Simulation summary

A full inhibitor layer of bis(dimethylamino)dimethylsilane (bound by SiMe2(NMe2)2 → SiC6H17N2* + ½ H2) on bare ruthenium(0001) (1.57 nm² supercell, coverage of 1.9 molecules/nm²) was studied in r2SCAN+rVV10, where its mean length of the C-Ru bonds to the surface equals 2.22 Å, its mean length of the N-Ru bonds to the surface equals 2.29 Å, its mean Bader charge of a molecule's largest adsorbed fragment equals -0.36 e and its change in the cell's dipole moment from the uninhibited surface (positive if its positive end points outward) equals 1.86 e Å.